Simulation summary

## low-density amorphous InGaZnO4 (5.24 g/cm³), O atom (bonded to 1 In, 1 Ga and 1 Zn; 2.86 Å from the defect) at an O vacancy holding two H (charge 0; as two H on metals; the missing O was bonded to 2 Ga and 2 Zn; nearest metals Ga at 1.8 Å, Zn at 2.1 Å, Ga at 2.7 Å, Zn at 2.7 Å and Zn at 3.6 Å)
r2SCAN results
remark: such values missed their lab check; a learned potential made the glass; includes a lasting rearrangement of the glass; the sign means little, as η is near 1
¹⁷O C_Q: -3.85 MHz
quadrupole asymmetry parameter η: 0.96